We ran PBEsol on molybdenum-site scandium (5-fold site) in Cl7Mo2O2Tl (P-1) (1 out of 8) and found that its total spin moment m_s of the cell is 5 μB.

When a neutral strontium vacancy defect (site 2 of 2) in I6KRbSr2 (R3) (supercell size: 30 atoms) is calculated with PBEsol, the total spin moment m_s of the cell is 2 μB and the largest on-site spin moment is 0.464 μB.

We ran r2SCAN+rVV10 on a neutral lutetium vacancy defect in LuO3Y (R3c) (supercell size: 30 atoms) and found that its total spin moment m_s of the cell is 3 μB and its largest on-site spin moment is 0.708 μB.

When mercury-site antimony (site 2 of 2) in HgMgS3Zn (P3m1) (1 out of 6) is calculated with LDA (remark: doubtful: the moment doesn't fit the electron count, so bands are partly filled on this k-mesh), the total spin moment m_s of the cell is 0.569 μB and the largest on-site spin moment is 0.062 μB.

When magnesium-site vanadium in wurtzite-derived magnesium germanium nitride (1 out of 8) is calculated with r²SCAN, the total spin moment m_s of the cell is 3 μB and the largest on-site spin moment is 2.200 μB.

We ran r²SCAN on oxygen-site fluorine (site 7 of 8) in Ca2O8Ru3 (P1) (1 out of 16) and found that its total spin moment m_s of the cell is 7 μB and its largest on-site spin moment is 1.308 μB.

We ran r²SCAN on germanium-site arsenic in Ni2GeO4 (nickel germanate) (Fd-3m) (1 out of 4) and found that its total spin moment m_s of the cell is 15.04 μB and its largest on-site spin moment is 1.656 μB.